DFT results

Sr₄Ru₂CoNiSi₄ (space group P1, no. 1) | r²SCAN+rVV10 | theoretical energy band gap: 0.00 eV
sodium lithium rhodium sulfide NaLi₂Rh₃S₆ (space group R-3, no. 148), uniaxial [0001] strain of +0.8% | GLLB-SC | hole eff. mass (directional harmonic avg.): 1.455 m_e
W2Fe3Sb (space group P63/mmc) | PET-OMat-S (machine-learned potential) | frequency of the lowest Γ-point optical mode (negative values denote imaginary frequencies): 44.77 cm-1
copper tin silicide Cu₅SnSi (space group P4/mmm, no. 123), uniaxial [110] strain of -3% | TPSS | average DOS within approximately ±0.2 eV of the Fermi level: 0.284 states/eV per atom